Computed values

crystal; system; theory; remark; result
pristine copper (111) substrate; "surface Cu atom (bonded to 9 Cu, and to O of the adsorbate; 0.1 Å above the adsorbate-free surface's top heavy atom; one of 3 alike) beside the adsorbed product of the step MoO2Cl2 → MoOCl2* + O*, at a coverage of 1.14/nm²"; PBEsol ΔSCF on r²SCAN+rVV10 geometries; "its lab check passed, but had no case like this; not fully relaxed in its magnetic state; the product may have lower forms"; "core-level Cu 2p3/2 binding energy (from the Fermi level, calibrated to one measured line) 932.42 eV; core-level Cu 2p3/2 binding-energy shift (relative to the substrate's own line) -0.40 eV"
clean Cu2O(111) surface; "surface Cu atom (bonded to 2 H and O, and to C of the adsorbate; 0.7 Å below the adsorbate-free surface's top heavy atom) beside reacted AlEt3 (split into C4H10Al (on Cu and O) and C2H5O (with O from the slab, with no bond to the surface)), at a coverage of 0.81/nm²"; PBEsol ΔSCF on r²SCAN+rVV10 geometries; "its lab check passed, but had no case like this; another termination may be more stable; the surface is metastable, as it has a lower form; its calibration, in a metal, may not carry over; other products may be lower; less sure for a transition metal in a compound"; core-level Cu 2p3/2 binding energy (from the vacuum level of the adsorbate-free surface, calibrated to one measured line) 937.98 eV